First-principles data

| formula | space group | case | theory | remark | E_surf [J/m2] |
|---|---|---|---|---|---|
| Mn2CoAu | P4/mmm | (110) surface, 4.2 Å film | SevenNet-0 (machine-learned potential) | not the ground state | 1.16 |